Computed values

- IrCl(CO)3 adsorbed on Ir(111) precovered with 21.3 B per nm², 1.03 nm² cell: RPBE//rev-vdW-DF2 (remark: the same calculation in rev-vdW-DF2 missed its lab check on clean surfaces; the surface itself rearranges; an adsorbed state may be short-lived; it may split as it lands; the search may have missed a lower arrangement of the layer) change in adsorption energy from the clean surface (positive if weaker) 0.88 eV
- CoCp(CO)2 adsorbed on Si-terminated CoSi2(111) precovered with 8.1 Cl per nm², surface cell area 1.49 nm²: optB88-vdW//rev-vdW-DF2 (remark: the same calculation in rev-vdW-DF2 missed its lab check on clean surfaces; the surface itself rearranges; it binds differently on the clean surface) change in adsorption energy from the clean surface (positive if weaker) 0.69 eV
- Ni(CH2CHCH)_ad on the NiAl(110) facet terminated by both Al and Ni and already bearing Al(CH3) at a surface density of 6.4 nm⁻², surface cell area 0.94 nm²: r2SCAN+rVV10//rev-vdW-DF2 (remark: the same calculation in rev-vdW-DF2 missed its lab check on clean surfaces; the layer rearranges into a higher form than its reference, and a lower one may exist; an adsorbed state may be short-lived; it binds differently on the clean surface) change in adsorption energy from the clean surface (positive if weaker) 0.34 eV
- Ti(CH3)2Cp2 adsorbed on Si-terminated C54-TiSi2(111) precovered with 8.8 Cl per nm², surface cell area 1.82 nm²: RPBE//rev-vdW-DF2 (remark: the same calculation in rev-vdW-DF2 missed its lab check on clean surfaces; the surface itself rearranges; the layer rearranges into a lower form than its reference; may include a further rebuilding of the surface; it binds differently on the clean surface) change in adsorption energy from the clean surface (positive if weaker) 0.35 eV